Simulation summary

amorphous SiO₂ surface model (OH coverage = 4.1 nm⁻²), band of the bend of OH bonded to Si (the lower in wavenumber of 2 such; one mode per cell) at the reacting site before the step O-H* + O-Hf(C5H5)(NMe2)2* → (O)2Hf(C5H5)(NMe2)* + HNMe2 (earlier: HfCp(NMe2)3 binds at O-H and loses NMe2 as HNMe2), A_cell = 1.5 nm²
functional: GGA-PBEsol
remark: such values missed their lab check in r2SCAN+rVV10; one small patch, and a learned potential made the glass
ω_harm: 1070 cm^-1

diamond cubic elemental silicon, B–Sn defect pair (BSi–SnSi), charge -1, C3v symmetry, local vibrational mode: the 2nd highest of 2
functional: RPBE at r2SCAN's lattice
ω_harm (64-site cell, 1 k-point): 542 cm^-1